At the PET-MAD-S 1.6 (machine-learned potential) level, PbSi2N4 (Pm) shows a modulus of rigidity (Hill average) of 72.91 GPa and an isotropic Young's modulus in the Voigt–Reuss–Hill (VRH) scheme of 188.5 GPa.